Formula  Symmetry  System  Functional  Remark  Result
Fe$_2$Ir  Cmcm  -  PBEsol  not the ground state; doubtful  bulk modulus B 212 GPa
YPdGe$_2$  P2$_1$/m  (110) facet, film 8.6 angstroms in thickness  HSE06  -  computed E$_g$ 0.00 eV